DFT results

NF3 adsorbate on a dried a-SiO2 slab with strained, exposed Si and 1.4 free OH groups/nm², coverage 0.69 per nm², reacted: split into NOF (with O from the surface, unbound) and 2 × F (on Si), 2 F-N bonds opened
functional: rev-vdW-DF2//r²SCAN+rVV10
remark: the same calculation in r2SCAN+rVV10 missed its lab check; one small patch, and a learned potential made the glass; the surface is metastable, as it has a lower form; other products may be lower
reactive adsorption energy from the gas (negative if exothermic): -5.13 eV